Computed values

At the HSE06 level, Al1 Ba1 Sn3 Sr1 Zn4 (space group I2$_{1}$2$_{1}$2$_{1}$, no. 24) shows a volume of 24.2 Å³ per atom.
At the PET-OMat-S (machine-learned potential) level, VMo3B4 (space group Pm) shows a volume of 10.1 Å³ per atom.
According to HSE06, Ag3 O4 Sb1 (space group P4$_{1}$22, no. 91) has a volume of 14.1 Å³ per atom.
According to CAM-B3LYP, Ag1 Al1 Cd2 S4 (space group I$\bar{4}$2m, no. 121) has a volume of 23.6 Å³ per atom.
According to GGA-PBEsol, Al4 Ba1 O7 (space group P6$_{3}$/m, no. 176) has a volume of 11.6 Å³ per atom.
At the rev-vdW-DF2 level, Sn3SSe5 (space group P31m) shows a volume of 25.7 Å³ per atom.
At the MACE-MPA-0 (machine-learned potential) level, ordered Mg$_{0.5}$Hg$_{0.25}$Zn$_{0.25}$S (space group I$\bar{4}$2m, no. 121) shows a volume of 23.3 Å³ per atom.
At the PET-OMAD-S (machine-learned potential) level, Zr2AuZn (space group Fmmm) shows a volume of 18.3 Å³ per atom.
According to SevenNet-0 (machine-learned potential), Cr1 N2 Nb1 W2 (space group P4mm, no. 99) has a volume of 11.7 Å³ per atom.
At the rMS-RPBEl level, Ag1 Al6 Sr1 (space group P4/mmm, no. 123) shows a volume of 21.1 Å³ per atom.
According to EAM (force field), Al1 Co4 Ta1 (space group F$\bar{4}$3m, no. 216) has a volume of 13.1 Å³ per atom.
According to GGA-PBEsol, As4 La3 Pd4 Sr1 (space group C2/m, no. 12) has a volume of 21.9 Å³ per atom.